We ran DFT-PBEsol on Nb incorporated on the Ti sublattice (NbTi) in TiOsRuSi (F-43m, no. 216) (x_Nb = 25%) and found that its electronic DOS in a window of about ±0.4 eV centered on the Fermi energy is 0.626 states/eV per atom.

When the (010) surface of Sc2FeSi2 (C2/m) (5.9 Å film) is calculated with DFT-r2SCAN, the net magnetization is 0.35 Bohr magnetons per atom.